We ran r²SCAN+rVV10 on rock salt yttrium bismuthide (Fm-3m, cubic) and found that its V/N is 31.1 Å3/atom. We ran HSE06+D3 on LiAlP₂S₆ (P-31c, trigonal) and found that its computed direct band gap is 3.70 eV, its mass density is 2.57 g/cm^3 and its E_compound − E_competing phases is -26 meV per atom. When hafnium indium carbide MAX phase (spin-orbit: if heavy) is calculated with Ziman's formula (on r²SCAN's electron-phonon coupling, with PBEsol's spin-orbit correction), the temperature coefficient of the phonon-limited resistivity at 300 K (r2SCAN, with any spin-orbit correction) is 0.385 % per K. We ran r²SCAN+rVV10 on InAsS (P2₁/m, monoclinic) and found that its mass density is 5.65 g/cm^3, its E_compound − E_competing phases is 47 meV per atom, its E_coh per atom is 3.39 eV/atom and its DOS at the Fermi level is 0.06 per eV per atom. We ran Boltzmann equation in the hybrid HSE06 on zinc arsenide (Zn₃As₂) (P-1, triclinic) (temperature: 300) and found that its mean phonon Γ/ω (HSE06, 300 K) is 11.5 %. We ran DFT (r2SCAN) on CsHgInSe3 (C2/c) and found that its formation energy per atom is -0.86 eV/atom. We ran DFT (r2SCAN) on SrWO2N (Pmma) and found that its spectral width of the transparent region above the lowest plasmon frequency is 1.50 eV, its hyperbolic window width ΔE is 0.48 eV, its CIELAB chroma is 34, its color coordinate L* is 64, its a* (+ red, − green) is 20 and its CIELAB yellow-blue coordinate b* is 28. We ran DFT (r2SCAN) on the (100) facet of HfIrSn (F-43m, cubic) and found that its workfunction is 4.14 eV.